Computed values

| Compound | Symmetry | System | Method | Theoretical VBM–CBM gap [eV] | expt. |
|---|---|---|---|---|---|
| zinc telluride | P6_422 | -2.4% (11-20) biaxial strain | M05 | 1.90 | unstrained ZnTe (phase not stated): band gap 2.25 eV (direct, mainly room-temperature values) |
| PrCO | C2/m | constrained to the LaCO lattice | PBEsol+SOC | 0.00 | - |